compound & theory & closest N(ads)–Co(surf) contact [Å] & closest C(ads)–Co(surf) contact [Å] & longest intra-adsorbate C-N bond length [Å] & C–C bond distance in the adsorbate [Å] & intra-adsorbate N–Si bond length [Å] & longest intra-adsorbate Si-C bond length [Å] \\
\hline
Si(CH$_{3}$)$_{3}$(N(C(CH$_{3}$)(NCH$_{3}$))(CH$_{3}$))/Co(0001) & rev-vdW-DF2 & 2.03 & 2.05 & 1.49 & 1.52 & 1.85 & 1.89 \\